DFT results

Compound & Symmetry & Method & Bulk elastic modulus [GPa] \\
\hline
Ba$_2$Ti$_3$TaAs$_4$O$_2$ & #65 & r²SCAN & 82 \\
barium molybdenum oxide Ba$_4$Mo$_3$O$_{10}$ & #139 & r2SCAN+U & 140 \\